Simulation summary

Q: What does DFT-PBE give for Th3Ga4 (space group Immm)?
A: The density is 9.43 g/cm³, the energy above competing phases is 2 meV/atom, the cohesive energy is 4.76 eV/atom and the states at Fermi level is 0.71 per eV per atom.

Q: What does DFT-r2SCAN give for Co4 Fe1 Ge2 Mn1 (space group R-3m, rhombohedral)?
A: The density is 8.86 g/cm³, the energy above competing phases is -11 meV/atom, the cohesive energy is 4.56 eV/atom and the states at Fermi level is 0.18 per eV per atom.

Q: What does r2SCAN+rVV10 give for Al1 Te2 (space group C2/m, monoclinic)?
A: The density is 4.92 g/cm³, the energy above competing phases is 126 meV/atom and the cohesive energy is 3.23 eV/atom.

Task: estimate the DFT-r2SCAN result for La3 N6 W2 (space group I4/mmm, tetragonal).
Answer: density 8.99 g/cm³, energy above competing phases 40 meV/atom, cohesive energy 6.44 eV/atom and states at Fermi level 0.36 per eV per atom

Task: estimate the DFT-r2SCAN result for Eu1 Ni1 Sb1 (space group P6$_3$/mmc, hexagonal).
Answer: density 7.78 g/cm³, energy above competing phases 38 meV/atom, cohesive energy 3.90 eV/atom and states at Fermi level 1.24 per eV per atom

Q: What does DFT-r2SCAN give for Al3 Ba1 Rb1 Si1 (space group P4/nmm, tetragonal)?
A: The density is 3.24 g/cm³, the energy above competing phases is 94 meV/atom, the cohesive energy is 3.21 eV/atom and the states at Fermi level is 0.21 per eV per atom.

Q: What does DFT-r2SCAN give for Ni6InSb (space group P4/mmm)?
A: The density is 9.72 g/cm³, the energy above competing phases is 37 meV/atom, the cohesive energy is 4.19 eV/atom and the states at Fermi level is 0.59 per eV per atom.

Task: estimate the DFT-r2SCAN result for RbVO2(OH)2 (space group Fdd2).
Answer: density 2.85 g/cm³, energy above competing phases 20 meV/atom and cohesive energy 4.64 eV/atom

Task: estimate the r2SCAN+rVV10 result for Rb2YbI2Cl2 (space group I4/mmm).
Answer: density 4.28 g/cm³, energy above competing phases -17 meV/atom and cohesive energy 3.50 eV/atom

Task: estimate the DFT-r2SCAN result for Na$_3$SbS$_4$ (sodium thioantimonate) (space group R3c, rhombohedral).
Answer: density 2.85 g/cm³ and cohesive energy 3.14 eV/atom

Q: What does DFT-r2SCAN give for Cu1 Ga1 Pt2 (space group P4/mmm, tetragonal)?
A: The density is 15.56 g/cm³, the energy above competing phases is 6 meV/atom, the cohesive energy is 5.04 eV/atom and the states at Fermi level is 0.19 per eV per atom.

Q: What does DFT-PBE give for ThP (space group Fm-3m)?
A: The density is 8.70 g/cm³, the energy above competing phases is -287 meV/atom, the cohesive energy is 6.46 eV/atom and the states at Fermi level is 0.64 per eV per atom.
Experimentally, it has a density of 8.81 g/cm³ (cubic) and a cohesive energy of 1270 kJ/mol (heats of formation).

Q: What does DFT-r2SCAN give for Zn$_3$(PO$_4$)$_2$ (zinc phosphate) (space group P2$_1$/c, monoclinic)?
A: The density is 4.40 g/cm³, the energy above competing phases is 17 meV/atom and the cohesive energy is 4.70 eV/atom.
Experimentally, Zn3(PO4)2 (monoclinic) has a density of 4 g/cm³ (288 K).

Task: estimate the DFT-r2SCAN result for pyrochlore Lu$_2$Pt$_2$O$_7$.
Answer: density 11.04 g/cm³, energy above competing phases -129 meV/atom and cohesive energy 5.85 eV/atom

Q: What does DFT-r2SCAN give for Ca3NdNi4 (space group R-3m)?
A: The density is 4.19 g/cm³ and the states at Fermi level is 0.57 per eV per atom.

Task: estimate the r2SCAN+rVV10 result for Ba1 S7 W2 (space group C2, monoclinic).
Answer: density 3.67 g/cm³, energy above competing phases 247 meV/atom and cohesive energy 4.89 eV/atom